Simulation summary

Within r²SCAN, Zr₃AgZn₂ in No. 123 (-1.6% equibiaxial strain in (001)) is found to have an out-of-plane strain normal to (001) of 2.686 %.
Cu₄Sn in No. 87 (-0.8% equibiaxial strain in (001)) was studied in r²SCAN, where its out-of-plane strain normal to (001) equals 1.000 %.
Within r²SCAN, Zn₂SnSiN₄ in No. 82 (-2% equibiaxial strain in (001)) is found to have an out-of-plane strain normal to (001) of 2.230 %.
Ga₂AlAs₃ in No. 119 (+2% equibiaxial strain in (001)) was studied in r²SCAN, where its out-of-plane strain normal to (001) equals -1.811 %.
Within HSE06, Zn₂GaPN₄ in No. 82 (+3% equibiaxial strain in (001)) is found to have an out-of-plane strain normal to (001) of -3.466 %.
In₄Sn in No. 12 (+1.5% equibiaxial strain in (001)) was studied in r²SCAN, where its out-of-plane strain normal to (001) equals -1.025 %.
Ba₃PtO₄ in No. 139 (+0.5% equibiaxial strain in (001)) was studied in r²SCAN, where its out-of-plane strain normal to (001) equals -0.265 %.
Ti₂FeIr₂PdAl₂ in No. 115 (-2% equibiaxial strain in (001)) was studied in r²SCAN, where its out-of-plane strain normal to (001) equals 3.010 %.
Within r²SCAN, In2NAs in P-4m2 (-1.6% biaxial strain in the (001) plane) is found to have an out-of-plane strain normal to (001) of 2.121 %.
Nb₃Te₂ in No. 139 (+2% equibiaxial strain in (001)) was studied in r2SCAN+D3(BJ), where its out-of-plane strain normal to (001) equals -1.153 %.
Within r²SCAN, Sc₆CoNi₃Zn₂ in No. 107 (+0.8% equibiaxial strain in (001)) is found to have an out-of-plane strain normal to (001) of -0.658 %.
Within r²SCAN, V₇Cr in No. 139 (+3% equibiaxial strain in (001)) is found to have an out-of-plane strain normal to (001) of -3.336 %.
Within r²SCAN, MnGaSi in No. 139 (-2% equibiaxial strain in (001)) is found to have an out-of-plane strain normal to (001) of 1.401 %.
Within r²SCAN, CuPt₄ in No. 87 (+1.6% equibiaxial strain in (001)) is found to have an out-of-plane strain normal to (001) of -2.438 %.
AgAlSe2 in P-4m2 (+0.75% biaxial strain in the (001) plane) was studied in r²SCAN, where its out-of-plane strain normal to (001) equals -0.899 %.
CdY₂Ag in No. 123 (+2.4% equibiaxial strain in (001)) was studied in r²SCAN, where its out-of-plane strain normal to (001) equals -2.468 %.
MgCd₂Zn₄O₇ in No. 8 (-1% equibiaxial strain in (001)) was studied in HSE06, where its out-of-plane strain normal to (001) equals 1.137 %.
Within HSE06, BeGaAlSe₄ in No. 82 (-0.8% equibiaxial strain in (001)) is found to have an out-of-plane strain normal to (001) of 0.718 %.
Ag₂HgGeS₄ in No. 121 (-2% equibiaxial strain in (001)) was studied in HSE06, where its out-of-plane strain normal to (001) equals 2.568 %.
MgIn₂SnAs₄ in No. 121 (+1.5% equibiaxial strain in (001)) was studied in HSE06, where its out-of-plane strain normal to (001) equals -1.684 %.
Within r²SCAN, LuZrTi2P2 in I4mm (+1.5% biaxial strain in the (001) plane) is found to have an out-of-plane strain normal to (001) of -0.858 %.
CuAu-ordered CuInS₂ in No. 115 (+0.5% equibiaxial strain in (001)) was studied in HSE06, where its out-of-plane strain normal to (001) equals -0.643 %.
Within r²SCAN, Cd₂SSe in No. 141 (+0.75% equibiaxial strain in (001)) is found to have an out-of-plane strain normal to (001) of -0.581 %.
Within r²SCAN, Y₂ScInN₄ in No. 123 (-1.5% equibiaxial strain in (001)) is found to have an out-of-plane strain normal to (001) of 0.924 %.
TaNbCo₆Al₄ in No. 139 (-2.25% equibiaxial strain in (001)) was studied in r²SCAN, where its out-of-plane strain normal to (001) equals 1.906 %.
Within r²SCAN, LaPtIn3 in I4mm (+1% biaxial strain in the (001) plane) is found to have an out-of-plane strain normal to (001) of -1.154 %.
BaSrCa2Sb2O in I4mm (-1.2% biaxial strain in the (001) plane) was studied in HSE06, where its out-of-plane strain normal to (001) equals 0.921 %.
Al₃PSb₂ in No. 119 (-1.5% equibiaxial strain in (001)) was studied in r²SCAN, where its out-of-plane strain normal to (001) equals 1.429 %.
Within r²SCAN, Sc3Zr2TiCo6 in Cmmm (+2.4% biaxial strain in the (001) plane) (remark: doubtful: two programs disagree under PBEsol) is found to have an out-of-plane strain normal to (001) of -1.284 %.
Sr₂PtH₄ in No. 139 (-2% equibiaxial strain in (001)) was studied in HSE06, where its out-of-plane strain normal to (001) equals 1.095 %.
LiYS₂ in No. 141 (-0.8% equibiaxial strain in (001)) was studied in r²SCAN, where its out-of-plane strain normal to (001) equals 0.668 %.
Within r²SCAN, Ni2B in I4/mcm (+1% biaxial strain in the (001) plane) is found to have an out-of-plane strain normal to (001) of -0.909 %.